Calculated properties

Crystal	Symmetry	Case	Functional	Result
β-InGaO₃	-	(010)-plane biaxial strain: +4.5%, cell clamped out of plane	GGA-PBEsol	mean nearest-neighbour (NN) spacing 1.947 Å; shortest Ga–neighbor distance in the first coordination shell 1.878 Å; distance from gallium to the furthest atom in its first coordination sphere 1.945 Å
Li₂Sb	#129	-	GGA-PBEsol	calculated VBM–CBM gap 0.00 eV
NbRu	#123	-	PET-OMat-S (machine-learned potential)	elastic modulus C44 48.41 GPa; Voigt-Reuss-Hill Poisson ratio ν_VRH 0.399; isotropic aggregate VP 5.386 km/s; transverse elastic wave velocity in the polycrystal 2.210 km/s; θD from elastic constants 294.9 K
MgCo₅O₆	#156	at 8 GPa	vdW-DF-C09	largest atomic spin magnetic moment 2.454 μB